{"compound": "NiAs-type MgTe", "space_group": "P63/mmc", "method": "r2SCAN", "lattice constant a [Å]": 4.208, "lattice constant c [Å]": 6.865, "mass per unit volume [g/cm3]": 4.792, "⟨dNN⟩ [Å]": 2.975, "experiment": "MgTe (β, wurtzite, P63mc): density 3.81 g/cm³"}
{"compound": "HfSe2I2", "space_group": "C2/m", "method": "r2SCAN+D3(BJ)", "electron band mass [m_0]": 0.75}